Calculated properties

Task: estimate the r²SCAN on r²SCAN+rVV10 geometries result for a C atom (in C6H15O3Si; bonded to 2 H, O and C; one of 3 alike) of reacted Si(OEt)4 (split into C6H15O3Si (on Mo and O) and C2H5O (on Mo)) on Mo(110)-(2×1) with 0.5 ML of O in threefold hollow sites (adsorbed at a surface density of 0.89 × 10¹⁴ per cm²) (remark: other products may be lower).
Answer: ground-state QTAIM charge of C 0.50 e and spread of the C 1s initial-state shifts across like atoms (highest minus lowest) 0.39 eV

Task: estimate the r²SCAN on r²SCAN+rVV10 geometries result for a C atom (in C4F6; bonded to F and 2 C, and to Si of the surface) of reacted hexafluorobutadiene (inserted into a surface Si-O bond) on dried amorphous SiO₂ substrate with exposed, strained silicon sites and 1.4 × 10¹⁴ free OH groups per cm² (adsorbed at a surface density of 0.69 × 10¹⁴ per cm²) (remark: one small patch, and a learned potential made the glass; the surface is metastable, as it has a lower form; other products may be lower).
Answer: ground-state QTAIM charge of C 0.04 e, Q_Bader of C (final state, incl. core-hole charge) -0.62 e and screening electrons gained by the adsorbate with the core hole (Bader count, which overstates charge transfer) 0.27

Task: estimate the r²SCAN on r²SCAN+rVV10 geometries result for a C atom (bonded to H, O and 2 C) of intact adsorbed iPrOH on (0001) face of ruthenium with 25% of its hcp hollows filled by oxygen in a 2×2 superstructure (adsorbed at a surface density of 0.99 × 10¹⁴ per cm²).
Answer: ground-state QTAIM charge of C 0.47 e, Q_Bader of C (final state, incl. core-hole charge) -0.63 e and screening electrons gained by the adsorbate with the core hole (Bader count, which overstates charge transfer) 0.32

Q: What does r²SCAN on r²SCAN+rVV10 geometries give for a C atom (bonded to N and 2 C; one of 2 alike) of intact adsorbed benzotriazole on bare Si(100), with buckled dimers (p(2×2)) (coverage 0.85 per nm²) (remark: less sure, as electrons probably drifted into a level that the hole pulls down)?
A: The Q_Bader of C (final state, incl. core-hole charge) is -0.77 e and the screening electrons gained by the adsorbate with the core hole (Bader count, which overstates charge transfer) is 0.41.

Q: What does r²SCAN on r²SCAN+rVV10 geometries give for a C atom (in a molecule with no bond to the surface; bonded to 2 C and S) of intact adsorbed PhSH on amorphous Al₂O₃ surface with OH at an areal density of 7.2 nm⁻² (adsorbed at a surface density of 0.90 × 10¹⁴ per cm²) (remark: one small patch, and a learned potential made the glass; the surface is metastable, as it has a lower form)?
A: The ground-state QTAIM charge of C is -0.16 e, the Q_Bader of C (final state, incl. core-hole charge) is -1.25 e and the screening electrons gained by the adsorbate with the core hole (Bader count, which overstates charge transfer) is 0.10.

Q: What does r²SCAN on r²SCAN+rVV10 geometries give for a C atom (bonded to O and Mo, and to O of the surface) of intact adsorbed Mo(CO)6 on clean (1̄11) face of HfO₂ in the monoclinic phase (adsorbed at a surface density of 0.76 × 10¹⁴ per cm²)?
A: The ground-state QTAIM charge of C is 1.23 e.

Q: What does r²SCAN on r²SCAN+rVV10 geometries give for a C atom (bonded to F, and to 3 Ir of the surface) of intact adsorbed CF on pristine iridium (111) substrate (adsorbed at a surface density of 0.98 × 10¹⁴ per cm²)?
A: The ground-state QTAIM charge of C is 0.33 e, the Q_Bader of C (final state, incl. core-hole charge) is -0.23 e and the screening electrons gained by the adsorbate with the core hole (Bader count, which overstates charge transfer) is 1.27.

Task: estimate the r²SCAN on r²SCAN+rVV10 geometries result for a C atom (bonded to O and W, and to 2 Ru and Al of the surface; one of 3 alike) of intact adsorbed W(CO)6 on bare RuAl(110) (coverage 1.00 per nm²) (remark: at best metastable, as a reacted form is lower).
Answer: ground-state QTAIM charge of C 0.26 e, Q_Bader of C (final state, incl. core-hole charge) -0.40 e, screening electrons gained by the adsorbate with the core hole (Bader count, which overstates charge transfer) 1.07 and spread of the C 1s initial-state shifts across like atoms (highest minus lowest) 0.17 eV